First-principles data

Crystal & Symmetry & Case & Theory & Remark & Energy of formation [eV per atom] \\
\hline
RbCoBiCl6 & P312 & moments aligned ferromagnetically & PBEsol & - & -1.09 \\
NiCu7 & I4/mmm & - & r2SCAN & - & 0.01 \\
ZrW2TaSi4 & C2/m & - & PBEsol & - & -0.15 \\
Ag3AuS6 & P1 & - & r2SCAN & doubtful: two programs disagree under PBEsol & 0.14 \\
CdHg2SSe2 & Imm2 & - & r2SCAN & - & -0.40 \\
Ag2S3 & Immm & - & LDA & - & 0.10 \\
Mn3AuN & P-4m2 & - & r2SCAN & doubtful: it includes the strain energy of another functional's geometry & -0.37 \\
HfZrAg & Immm & - & SG4 & doubtful: it includes the strain energy of another functional's geometry & -0.12 \\
Na2PdNiH6 & P-3m1 & - & MACE-MPA-0 (machine-learned potential) & - & -0.24 \\
MoSn3S6Se2 & C2/m & - & r2SCAN & - & -0.43 \\
Mg4Hg3Se3Te4 & R3m & - & r2SCAN & - & -0.80 \\
Cs2SiH6 & Fm-3m & - & PET-OMAD-S (machine-learned potential) & - & -0.25 \\
CoPt6In & P4/mmm & - & MACE-MPA-0 (machine-learned potential) & not the ground state & -0.20 \\
BeCd3S4 & I-42m & - & AM05 & doubtful: it includes the strain energy of another functional's geometry & -0.66 \\
MgTi3Co4 & R-3m & - & r2SCAN & doubtful & -0.32 \\
ZrCr2MnO8 & Cm & - & HSE06 & doubtful: it includes the strain energy of another functional's geometry & -2.11 \\